DFT results

[DFT (LDA)] Heusler VMn2Al (110) surface (space group Fm-3m, No. 225), d_slab = 8.2 Å (remark: doubtful: it includes the strain energy of another functional's geometry): specific surface energy = 3.07 J m⁻²
[DFT-PBE] PtPdSi (space group I-4m2), (100) surface, 6.1 Å film: specific surface energy = 1.24 J m⁻²
[PET-MAD-S 1.6 (machine-learned potential)] C54 TiSi2 (space group Fddd), (001) surface, 4.3 Å film: specific surface energy = 1.94 J m⁻²
[PET-OMat-S (machine-learned potential)] tetragonal nickel monosulfide (101) surface (space group P4_2/mmc, No. 131), d_slab = 5.7 Å: specific surface energy = 0.38 J m⁻²
[SevenNet-0 (machine-learned potential)] tetragonal Li2ClF (110) surface (space group P4/mmm, No. 123), d_slab = 21.2 Å: specific surface energy = -0.29 J m⁻²
[DFT-PBEsol] ScGaAlN3 (space group Imm2), (010) surface, 6.5 Å film: specific surface energy = 1.12 J m⁻²
[DFT-PBEsol] B2 TiRu (space group Pm-3m), (110) surface, 12.9 Å film: specific surface energy = 2.83 J m⁻²
[DFT (LDA)] tetragonal PbSnSe2 (100) surface (space group P4/nmm, No. 129), d_slab = 8.7 Å (remark: doubtful: it includes the strain energy of another functional's geometry): specific surface energy = 0.40 J m⁻²